compound & space group & case & theory & remark & ΔEf [eV] \\
\hline
ordered W0.375Mo0.625 & Im-3m & neutral Mo monovacancy (next to 2 Mo and 6 W), in the tungsten-rich limit, using a cell of 32 atoms & r2SCAN+SOC & doubtful: it includes the strain energy of another functional's geometry & 3.43 \\